First-principles data

When CoAs2 in P21/c, no. 14 is calculated with DD-r2SCANH with spin-orbit coupling, the offset of the lowest direct gap above the band gap computed with DD-r²SCANH is 0.08 eV. We ran DD-r2SCANH with spin-orbit coupling on BeCu2GeSe4 in I-4, no. 82 and found that its offset of the lowest direct gap above the band gap computed with DD-r²SCANH is 0.06 eV. When Be2GeSiN4 in Pc, no. 7 is calculated with DD-r2SCANH with spin-orbit coupling, the offset of the lowest direct gap above the band gap computed with DD-r²SCANH is 0.04 eV. When rhombohedral perovskite AlBiO3 is calculated with DD-r2SCANH with spin-orbit coupling, the offset of the lowest direct gap above the band gap computed with DD-r²SCANH is 0.02 eV. We ran DD-r2SCANH with spin-orbit coupling on AlGaP2 in P-4m2, no. 115 and found that its offset of the lowest direct gap above the band gap computed with DD-r²SCANH is 0.08 eV. We ran DD-r2SCANH with spin-orbit coupling on BiCdO2Br in I4mm and found that its offset of the lowest direct gap above the band gap computed with DD-r²SCANH is 0.15 eV. When Cd4Te3Se in P-43m, no. 215 is calculated with DD-r2SCANH with spin-orbit coupling, the offset of the lowest direct gap above the band gap computed with DD-r²SCANH is 0.00 eV. When wurtzite-stannite ZnCu2SiS4 is calculated with DD-r2SCANH with spin-orbit coupling, the offset of the lowest direct gap above the band gap computed with DD-r²SCANH is 0.00 eV. When VLaN3 in C2/m, no. 12 is calculated with DD-r2SCANH with spin-orbit coupling, the offset of the lowest direct gap above the band gap computed with DD-r²SCANH is 0.20 eV. When Ca4TeSe3 in R3m, no. 160 is calculated with DD-r2SCANH with spin-orbit coupling, the offset of the lowest direct gap above the band gap computed with DD-r²SCANH is 0.00 eV. We ran DD-r2SCANH with spin-orbit coupling on AgGaS2O8 in C2/m, no. 12 and found that its offset of the lowest direct gap above the band gap computed with DD-r²SCANH is 0.22 eV. We ran DD-r2SCANH with spin-orbit coupling on MoZn3N4 in Pmn21, no. 31 and found that its offset of the lowest direct gap above the band gap computed with DD-r²SCANH is 0.28 eV. We ran DD-r2SCANH with spin-orbit coupling on BeAg2SiTe4 in I-4, no. 82 and found that its offset of the lowest direct gap above the band gap computed with DD-r²SCANH is 0.18 eV. When Ti3Pb2O8 in C2/m, no. 12 is calculated with DD-r2SCANH with spin-orbit coupling, the offset of the lowest direct gap above the band gap computed with DD-r²SCANH is 0.22 eV. When chalcopyrite BeSiAs2 is calculated with DD-r2SCANH with spin-orbit coupling, the offset of the lowest direct gap above the band gap computed with DD-r²SCANH is 0.02 eV. We ran DD-r2SCANH with spin-orbit coupling on Zn3CaO4 in Cm, no. 8 and found that its offset of the lowest direct gap above the band gap computed with DD-r²SCANH is 0.00 eV.